Calculated properties

formula & space group & system & method & result & experiment \\
\hline
TaAgO3 & R-3c, no. 167 & - & r2SCAN & ρ 9.23 g/cm³; energy above the lowest-energy combination of other phases -1 meV per atom; energy of cohesion 6.07 eV/atom & TaAgO3 (perovskite type): density = 9.244 g/cm³ (X-ray cell volume) \\
Pt3PdNi4 & P4/mmm, no. 123 & - & r2SCAN & E_f -0.09 eV/atom & - \\
PdZr2 & Fd-3m, no. 227 & - & r2SCAN+rVV10 & magnetization M 0.00 μB per atom & - \\
CoMgOS & P6_3mc, no. 186 & - & r2SCAN+rVV10 & shear elastic modulus 28 GPa; tensile modulus 75 GPa & - \\
Ag3TeS & P2_1/c, no. 14 & - & r2SCAN+rVV10 & computed VBM–CBM gap 0.41 eV & - \\
ilmenite-type SnMnO3 & - & - & r2SCAN+U+rVV10 & magnetization M 0.00 μB per atom & - \\
VZn2O4 & P4_122, no. 91 & - & r2SCAN & computed VBM–CBM gap 0.46 eV & - \\
ZnPtHf & Cmcm, no. 63 & (010) surface plane & PBEsol & E_surf 1.81 J m⁻² & - \\